When tetragonal ordered Sc0.5Al0.5N in P-4m2 is calculated with B3LYP (remark: doubtful: it includes the strain energy of another functional's geometry), the alloy formation enthalpy from the F-43m parent compounds AlN and ScN is 115.8 meV atom⁻¹.